compound; space group; theory; computed energy gap including spin-orbit interaction [eV]
trigonal HfTi3C2S2; #156; r2SCAN meta-GGA; 0.00
monoclinic TaPt5; #12; r2SCAN meta-GGA; 0.00
Rb3K4AgBr8; C2/m; HSE06 hybrid DFT; 4.19
rhombohedral Bi2Sb2S3; #166; HSE06 hybrid DFT; 0.20